First-principles data

r2SCAN+U, with HSE06's ε∞ gives CuTa2O6 (copper(II) tantalate) (C2/m) a highest phonon frequency at Γ with the non-analytical term correction of 788 cm^-1.
SCAN predicts that Sr3Pb2Ti6SnO18 (Amm2) has a volume of 12.5 Å³ per atom.
DFT (r2SCAN) predicts that G-type lanthanum disilicate has a magnetic moment of 0.00 μB per atom.
r2SCAN+rVV10 gives RbNdTe2 (R-3m) a density ρ of 5.18 g cm⁻³ and a formation energy with respect to competing phases of -133 meV per atom.
DFT (r2SCAN) predicts that Co3RhO6 (R3) has an optical dielectric constant calculated with r2SCAN of 13.22.
DFT (r2SCAN) predicts that the (2-1-13) face of Pb2FeOsO6 (R3) has a surface energy per unit area of 0.82 J m⁻².
hybrid DFT (HSE06) predicts that LiBaYCd3Sb4 (P2_1/m) has a computed electronic band gap of 0.52 eV.
r2SCAN+rVV10 predicts that Hf3Te2 (I4/mmm) has a density ρ of 10.60 g cm⁻³, a formation energy with respect to competing phases of -31 meV per atom, a cohesive energy (E_coh) of 5.72 eV/atom and a DOS at EF of 0.38 per eV per atom.
DFT-PBEsol predicts that Au3Si4P4H (R3m) has a density ρ of 5.77 g cm⁻³ and a formation energy with respect to competing phases of 32 meV per atom.
Boltzmann equation in PET-MAD, on a structure that the potential relaxed and DFT didn't predicts that NaAgCu2O4 (C2/m) (temperature: 300) has an average phonon thermal conductivity at room temperature from Boltzmann transport with an ML potential of 10.75 W m-1 K-1, a MLIP-BTE lattice thermal conductivity κL in the best-conducting direction at room temperature of 26.49 W m-1 K-1, a min. principal κL (300 K, BTE, MLIP) of 2.61 W m-1 K-1, an anisotropy factor κ_lat(max)/κ_lat(min) at room temperature from the BTE with MLIP force constants of 10.16, an average isotopically pure lattice thermal conductivity at room temperature (BTE, machine-learning potential) of 10.83 W m-1 K-1 and an average phonon broadening relative to mode frequency at room temperature from the BTE with a machine-learning force field of 2.16 %.
DFT (r2SCAN) gives PbBi (P63/mmc) a volume of 34.2 Å³ per atom.
DFT (r2SCAN) predicts that Ga2O3 (R-3) has a magnetic moment of 0.00 μB per atom.
r2SCAN, harmonic predicts that LaAuAl4Ge2 (R-3m) (element: Au) has a r2SCAN-calculated lowest optical vibrational frequency at Γ (minus sign for imaginary modes) of 55 cm^-1, a r2SCAN frequency of the highest-lying Γ phonon before the LO-TO correction of 298 cm^-1, a lowest wavenumber of the cell-doubling phonons calculated with r2SCAN (negative if imaginary) of 38 cm^-1, a r2SCAN imaginary soft-mode frequency (most negative value, 0 if none) of 0 cm^-1, a maximum phonon wavenumber at the r2SCAN level of 364 cm^-1 and an average phonon frequency ⟨ω⟩ calculated with r2SCAN of 196 cm^-1.
DFT (r2SCAN) gives Co5Pt (R-3m) a volume of 11.6 Å³ per atom.
hybrid DFT (HSE06) gives Ag2SnTeS2 (Imm2) a computed electronic band gap of 0.94 eV.
an optimally tuned hybrid (PBE-based) gives CaInF3 (R3m) a tuned percentage of short-range HF exchange of 52.3 % and a spread of the Wannier function used for tuning of 3.92 Å².
hybrid DFT (HSE06) predicts that Cd4Zn3Be13Te20 (P-4m2) has a computed direct band gap of 2.04 eV.
DFT (r2SCAN) predicts that VGe2 (vanadium digermanide) (P6_222) has a density ρ of 7.52 g cm⁻³, a formation energy with respect to competing phases of 95 meV per atom, a cohesive energy (E_coh) of 4.27 eV/atom and a DOS at EF of 0.38 per eV per atom.
DFT (r2SCAN) predicts that FeAl3N4 (P-43m) has a magnetic moment of 0.00 μB per atom.
DFT (r2SCAN) gives LaNiSb2 (P4/nmm) a formation energy of -0.85 eV/atom.
DFT (r2SCAN) gives the (10-1) face of Tl2BiSc5Te10 (C2/m) a surface energy per unit area of 0.36 J m⁻².
G0W0 with spin-orbit coupling gives TiSn5O12 (P-42_1m) a computed electronic band gap of 3.21 eV.
r2SCAN+rVV10 gives BaAg3 (Pmma) a density ρ of 7.53 g cm⁻³, a formation energy with respect to competing phases of 44 meV per atom, a cohesive energy (E_coh) of 3.08 eV/atom and a DOS at EF of 0.44 per eV per atom.
r2SCAN+U predicts that CuPtCrO4 (P4_122) has a formation energy of -1.27 eV/atom.